Simulation summary

[HSE06] α-quartz SiO2 in P3221, C on O's site next to interstitial Na, charge 0, spin 1/2, about C1 symmetry, nucleus: O with 2 Si at 1.61 to 1.62 Å, 2.8 Å from the atom with the most spin: ¹⁷O isotropic hyperfine coupling constant = -9.93 MHz, anisotropic ¹⁷O hyperfine coupling constant b (A∥ = a + 2b) = -3.76 MHz, e²qQ/h for ¹⁷O = -5.22 MHz, η_EFG = 0.21, spin-up minus spin-down electron count in the atom's Voronoi cell = 0.022 electrons, integrated s spin density inside the atomic PAW sphere = 0.001 electrons
[r²SCAN molecular dynamics] fluorinated monoclinic HfO2(-111) at a coverage of 18.3 F nm⁻², one impact of a neutral 25 eV F atom, incident along the normal, aimed at a point 0.1 Å from the highest Hf atom, on a line that passes 0.54 Å from F 1.8 Å above the top and 0.10 Å from Hf at the top, slab at 0 K (remark: not checked against measurements; one trajectory, not a mean): kinetic energy of the F ejected from the front = 5.57 eV, exit angle of the F ejected from the front (from the normal) = 35 degrees